{"formula": "LiAgCrO₄", "sg": "#82", "xc": "r2SCAN", "remark": "doubtful", "harmonic average of the effective mass of holes over crystal directions [m0]": 8.115}
{"formula": "C₄H₉N", "sg": "#14", "xc": "rVV10", "remark": "doubtful", "harmonic average of the effective mass of holes over crystal directions [m0]": 3.077}
{"formula": "krypton (Kr)", "sg": "#194", "case": "at 8 GPa", "xc": "LDA (VWN)", "harmonic average of the effective mass of holes over crystal directions [m0]": 1.031}
{"formula": "BaIn₂B₂O₇", "sg": "#63", "case": "keeping the BaGa₂B₂O₇ lattice", "xc": "r2SCAN-L", "remark": "doubtful", "harmonic average of the effective mass of holes over crystal directions [m0]": 3.009}
{"formula": "SrRuTeO₆", "sg": "#149", "xc": "SCAN", "harmonic average of the effective mass of holes over crystal directions [m0]": 1.950, "highest spin moment of any atom [μ_B]": 1.500}
{"formula": "MgHg2ZnSe4", "sg": "R3m", "xc": "r2SCAN", "harmonic average of the effective mass of holes over crystal directions [m0]": 0.141}
{"formula": "Al₆Si₅", "sg": "#167", "xc": "r2SCAN+D3(BJ)", "harmonic average of the effective mass of holes over crystal directions [m0]": 0.363}
{"formula": "Sc₂CuAgO₄", "sg": "#12", "case": "at 4.5 GPa", "xc": "PBEsol", "harmonic average of the effective mass of holes over crystal directions [m0]": 1.215}
{"formula": "K₂AuAgTe₂", "sg": "#12", "xc": "TASK", "harmonic average of the effective mass of holes over crystal directions [m0]": 0.880}
{"formula": "MgHgZnTe3", "sg": "Imm2", "case": "+5.4% shear strain between [010] and [001]", "xc": "MS-B86bl", "harmonic average of the effective mass of holes over crystal directions [m0]": 0.220}
{"formula": "columbite-type calcium metaniobate", "xc": "PBEsol", "harmonic average of the effective mass of holes over crystal directions [m0]": 2.422}
{"formula": "SiC", "sg": "P3m1", "experiment": "SiC (alpha, wurtzite, P63mc): hole mass 1 m_e (300 K)", "xc": "EV93", "harmonic average of the effective mass of holes over crystal directions [m0]": 0.580, "50th-percentile optical transition energy [eV]": 7.583}
{"formula": "niobium(V) oxide (Nb₂O₅)", "sg": "#12", "xc": "r2SCAN", "remark": "doubtful: a label or description may not fit the structure that was computed", "harmonic average of the effective mass of holes over crystal directions [m0]": 1.207}
{"formula": "ordered CBr₀.₅Cl₀.₅", "sg": "#15", "xc": "rev-vdW-DF2", "harmonic average of the effective mass of holes over crystal directions [m0]": 2.131}
{"formula": "CsRbK₄I₆", "sg": "#12", "xc": "r2SCAN", "harmonic average of the effective mass of holes over crystal directions [m0]": 1.186}
{"formula": "AlB₂N₂P", "sg": "#156", "xc": "r2SCAN", "remark": "doubtful", "harmonic average of the effective mass of holes over crystal directions [m0]": 0.364}
{"formula": "SrAlGeH", "sg": "#156", "case": "-1% biaxial strain parallel to (10-10)", "xc": "PBEsol", "harmonic average of the effective mass of holes over crystal directions [m0]": 0.541, "strain energy [meV per atom]": 1.338, "half-trace of the in-plane stress tensor (compression negative) [GPa]": -1.103}
{"formula": "YIn₂AlN₄", "sg": "#12", "xc": "PBEsol", "harmonic average of the effective mass of holes over crystal directions [m0]": 0.446}
{"formula": "Al8N2AsP3Sb2", "sg": "C2", "xc": "LMBJ", "harmonic average of the effective mass of holes over crystal directions [m0]": 1.074}
{"formula": "C₁₀H₅ClO₃", "sg": "#2", "case": "at 6 GPa", "xc": "HSE06+D3(BJ)", "remark": "doubtful", "harmonic average of the effective mass of holes over crystal directions [m0]": 6.479}
{"formula": "ordered AlP₀.₂As₀.₄Sb₀.₄", "sg": "#119", "case": "keeping the Ga₅PAs₂Sb₂ lattice", "xc": "PBEsol", "harmonic average of the effective mass of holes over crystal directions [m0]": 0.224, "Hill shear modulus [GPa]": 35.14, "VRH Young's modulus [GPa]": 90.43, "single-crystal elastic constant C11 [GPa]": 126.0, "single-crystal elastic constant C12 [GPa]": 32.33}
{"formula": "C₁₆H₂₀S₂", "sg": "#2", "xc": "rVV10", "remark": "doubtful", "harmonic average of the effective mass of holes over crystal directions [m0]": 3.064}
{"formula": "cesium dibromoiodide (CsIBr₂)", "sg": "#194", "xc": "mTASK", "remark": "doubtful", "harmonic average of the effective mass of holes over crystal directions [m0]": 2.138}
{"formula": "ordered Sc₀.₅Al₀.₅N", "sg": "#29", "xc": "GLLB-SC", "harmonic average of the effective mass of holes over crystal directions [m0]": 0.808}
{"formula": "LiZrRhSi", "sg": "#216", "xc": "r2SCAN", "harmonic average of the effective mass of holes over crystal directions [m0]": 0.920, "Hill shear modulus [GPa]": 75.00, "VRH Young's modulus [GPa]": 193.5, "single-crystal elastic constant C11 [GPa]": 218.6, "single-crystal elastic constant C12 [GPa]": 120.8}
{"formula": "BeZn₂SeTe₂", "sg": "#156", "xc": "LMBJ", "harmonic average of the effective mass of holes over crystal directions [m0]": 0.353}
{"formula": "brannerite-type ZnV2O6", "sg": "C2/m", "case": "+2% uniaxial strain along [001]", "xc": "vdW-DF-cx", "harmonic average of the effective mass of holes over crystal directions [m0]": 1.312}
{"formula": "W₂MoSe₆", "sg": "#187", "case": "-0.75% biaxial strain parallel to (0001)", "xc": "HSE06+D3", "remark": "doubtful", "harmonic average of the effective mass of holes over crystal directions [m0]": 0.925}
{"formula": "ordered Ba₀.₅Sr₀.₅Se₀.₇₅Te₀.₂₅", "sg": "#139", "case": "at 8 GPa", "xc": "TM", "remark": "doubtful", "harmonic average of the effective mass of holes over crystal directions [m0]": 0.382}
{"formula": "FeC₄O₄", "sg": "#72", "case": "-2% [100] uniaxial strain", "xc": "rev-vdW-DF2", "harmonic average of the effective mass of holes over crystal directions [m0]": 2.426, "strain energy [meV per atom]": 0.679, "σ (uniaxial, tension positive) [GPa]": -0.508}
{"formula": "C14H12O8S4", "sg": "P-1", "case": "-0.5% uniaxial strain along [001]", "xc": "r2SCAN+D4", "harmonic average of the effective mass of holes over crystal directions [m0]": 2.226}
{"formula": "NaCu₂VTe₄", "sg": "#111", "xc": "LDA", "harmonic average of the effective mass of holes over crystal directions [m0]": 0.488}